First-principles data

Σ5 (210)[001] symmetric tilt GB in CsCl-type RuAl with Mn on Ru sites, solute concentration per unit boundary area: 2.51 nm⁻²; PBEsol + Landauer transport (remark: the same calculation in r2SCAN missed its lab check on pure metals' clean boundaries; what a magnetic solute adds depends strongly on the functional; may not be converged); excess specific resistance relative to the clean boundary 0.33 fΩ m²; ASR (area-specific resistance) 2.03 fΩ m²; mean electron reflectance 73.1 %; Landauer conductance per unit area 0.3607 ×10¹⁵ S/m²